Compound; System; Theory; Remark; Calculated gap of the cell at Γ (before the molecule comes) [eV]; Calculated gap of the cell at Γ (with the molecule beside it, before it reacts) [eV]; Calculated gap of the cell at Γ (in the product) [eV]
non-crystalline SiCN hydrogenated to 39 at.% H (cell formula Si36N22C28H54); reaction Si-H + NH3 → Si-NH2 + H2 of one molecule with one Si-H bond, one 1.49 Å bond chosen for a low-energy saddle point, first coordination shell 1 H + 1 N + 2 C around the attacked Si and 1 Si around the leaving H; PBE0-D3(BJ) on r²SCAN+rVV10 geometries; the glass is a bond-switching model; 5.67; 5.69; 5.68